Computed values

Formula; Symmetry; Case; Theory; Remark; Substitutional energy [eV]
tetragonal VMoO₅; P4/n; Na incorporated on the Mo sublattice, 1 of 4 replaced; vdW-DF-cx; doubtful: it includes the strain energy of another functional's geometry; 3.00
Pt2Al; Pnma; Mn substituting for Pt (site 1 of 2), 1 in 16; r2SCAN meta-GGA; -; -0.15
orthorhombic SrCa₂WN₄; Pmn2₁; Ag incorporated on the Sr sublattice, 1 of 4 replaced; HSE06 hybrid DFT; doubtful: it includes the strain energy of another functional's geometry; 4.99
MgLa2Zn3Al4; C222; Ga substituting for Al (site 1 of 3), 1 in 12; SevenNet-0 (machine-learned potential); -; -0.05
tetragonal Mg₃La₄Y; P4/mmm; Sr incorporated on the Y sublattice, 1 of 4 replaced; r2SCAN meta-GGA; -; 0.43
trigonal TlMnAlF₆; P312; Cl incorporated on the F sublattice, 1 of 18 replaced; HSE06 hybrid DFT; -; 2.28
monoclinic Hf₆PdCu; C2/m; Ag incorporated on the Cu sublattice, 1 of 4 replaced; DFT (PBEsol); -; 0.17
tetragonal Sr₄SbP₂; I4̄2d; Ge incorporated on the Sb sublattice, 1 of 4 replaced; HSE06 hybrid DFT; -; 1.61
triclinic W₂SnS₄Se₂; P1; Te incorporated on the S sublattice (site 4 of 4), 1 of 16 replaced; rVV10; -; 0.90
orthorhombic ZrNb₂VN₄; Pmm2; Ti incorporated on the Nb sublattice (site 1 of 2), 1 of 8 replaced; SevenNet-l3i5 (machine-learned potential); -; -1.25
WMo3Se5Te3; Pm; I substituting for Te (site 2 of 3), 1 in 6; r²SCAN+D3(BJ); -; 1.00
In2Ga3P2As3; Cm; Zn substituting for In (next to 3 As and 1 P), 1 in 6; vdW-DF3-opt2; doubtful: it includes the strain energy of another functional's geometry; 0.00
mitrofanovite Pt3Te4; R-3m; Ti substituting for Pt (next to 6 Te), 1 in 12; DFT (PBEsol); -; 0.22
triclinic TeI₄; P1̄; Se incorporated on the Te sublattice, 1 of 6 replaced; DFT-LDA; doubtful: it includes the strain energy of another functional's geometry; 0.68
tetragonal BaIr₂B₂; I4/mmm; Cl incorporated on the B sublattice, 1 of 10 replaced; vdW-DF; doubtful: it includes the strain energy of another functional's geometry; -0.70
tetragonal HgInCl; I4/mmm; Cd incorporated on the In sublattice, 1 of 10 replaced; MACE-MPA-0 (machine-learned potential); doubtful: it includes the strain energy of another functional's geometry; 0.57